- (1 1 0) Cu₃Al surface (space group I4/mmm): PBEsol E_vac − EF 4.65 eV
- (011̄2) Sc₃Te₂Se surface (space group R3̄m): r2SCAN E_vac − EF 3.41 eV
- (101̄2) ordered Hf₀.₅Ti₀.₅N surface (space group P6₃/mmc): r2SCAN E_vac − EF 3.86 eV
- AuHgCd2 (space group I4/mmm), (100) surface: r2SCAN E_vac − EF 4.29 eV
- ErPd5As (space group P4/mmm), (001) surface: r2SCAN E_vac − EF 5.16 eV
- (011̄4) AgZn₇Al₄ surface (space group P3̄m1): r2SCAN E_vac − EF 4.16 eV
- (1 1 1) Pt₅Zn₄Ga surface (space group Pmmm): r2SCAN E_vac − EF 4.90 eV
- (1 0 5) Ba₂GaN₂ surface (space group I4/mmm): r2SCAN+rVV10 E_vac − EF 2.52 eV
- (1 0 0) ordered Ba₀.₅Sr₀.₅AgO₂ surface (space group P4/mmm): r2SCAN E_vac − EF 5.23 eV
- (101̄3) BaMgZn₄ surface (space group P6/mmm): r2SCAN E_vac − EF 2.79 eV
- Zr6PbTe (space group Pm-3), (221) surface: r2SCAN+rVV10 E_vac − EF 3.58 eV
- (011̄5) Nb₂B₂C surface (space group R3̄m): r2SCAN E_vac − EF 4.10 eV